First-principles data

At the HSE06, on the structure from r²SCAN+rVV10, of the electrons alone, at long wavelengths level, BaPd$_{2}$S$_{4}$ [P2$_{1}$/m] shows a birefringence at the HSE06 level of 0.300 and a refractive index n (HSE06) of 2.798.
At the HSE06, on the structure from r²SCAN, of the electrons alone, at long wavelengths level, Tl4Nb2O7 [P-3m1] shows a birefringence at the HSE06 level of 0.098 and a refractive index n (HSE06) of 2.069.